Simulation summary

Within r2SCAN+rVV10, ThCl2F2 (C2/m) is found to have a density of 5.36 g/cm³ and a cohesive energy of 5.64 eV/atom.